Computed values

Calculations on CuAuF6 [P21/c] with r²SCAN yield a magnetic moment of 0.00 μB per atom.
Calculations on EuY(BO₃)₂ [R3̄] with r²SCAN yield a magnetic moment of 0.60 μB per atom.
Calculations on Na₂MnI₅ [Cm] with r2SCAN+U+rVV10 yield a magnetic moment of 0.50 μB per atom.
With r²SCAN, we obtain for NbCrB [Pnma] a magnetic moment of 0.00 μB per atom.